CoPd5Br2, sheet | PBE | work function 4.97 eV
NbSTe, sheet | PBE (remark: doubtful) | work function 5.36 eV
TiSnSe2Te2, two-dimensional (2D) nanosheet | MS2 (remark: doubtful) | work function 5.46 eV
TiSnSe4, sheet | revPBE | work function 5.53 eV
GeSb2Se4, two-dimensional (2D) nanosheet | PBE (remark: doubtful) | work function 4.83 eV
GeSSe, two-dimensional (2D) nanosheet | vdW-DF2 | work function 6.12 eV
Cd2SeTe, sheet | LDA (remark: doubtful) | work function 5.24 eV
TaSe2, sheet, +2% uniaxial strain in its plane, at right angles to a shortest lattice vector | r2SCAN | work function 5.51 eV
TiSeTe, two-dimensional (2D) nanosheet, same cell size and shape as MoSeTe | HSE06 (remark: doubtful: this k-mesh is coarse for a metal) | work function 4.80 eV
Y2CNIBr, two-dimensional (2D) nanosheet, same cell size and shape as La2CNIBr | PBEsol (remark: doubtful) | work function 4.68 eV
NbZrS2Te2, two-dimensional (2D) nanosheet, both in-plane lattice constants changed by +1.2% | PBEsol | work function 4.76 eV
TiS2, two-dimensional (2D) nanosheet | PBE (remark: doubtful) | work function 5.68 eV
Nb3S4Se2, two-dimensional (2D) nanosheet | PBEsol (remark: doubtful) | work function 5.81 eV
NaGaSSe, two-dimensional (2D) nanosheet | PBEsol (remark: doubtful) | work function 7.35 eV
Cr3CoS4Br4, sheet | PBEsol | work function 5.72 eV
NbW2S5Se, two-dimensional (2D) nanosheet, +3% uniaxial strain along the shortest lattice vector, other dimensions fixed | PBEsol (remark: doubtful) | work function 5.84 eV